Computed values

Formula & System & Method & Remark & Minimum bond length from adsorbed-species silicon to surface ruthenium [Å] & Minimum bond length from adsorbed-species hydrogen to surface ruthenium [Å] & Maximum Si–H bond distance in the adsorbate [Å] & Longest intra-adsorbate Si-Si bond length [Å] \\
\hline
SiH3SiHSiH3 adsorbed on Ru/Si-terminated CsCl-type RuSi(110) precovered with 6.2 CO per nm² & 0.97 nm² cell & rev-vdW-DF2 & an adsorbed state may be short-lived & 2.44 & 1.82 & 1.65 & 2.37 \\